Simulation summary

## Hf2Sb3Te (space group P2_1/m)
r2SCAN+rVV10 results
net magnetization: 0.00 μ_B/atom

## HfTiCu (space group P4/nmm)
DFT-r2SCAN results
theoretical density: 9.55 g/cm^3
E_compound − E_competing phases: 11 meV per atom
cohesive energy per atom: 5.12 eV/atom
DOS at the Fermi level: 0.48 per eV per atom